{"formula": "SiSe2", "sg": "Cmce", "xc": "r2SCAN+rVV10", "magnetization M [Bohr magnetons per atom]": 0.0}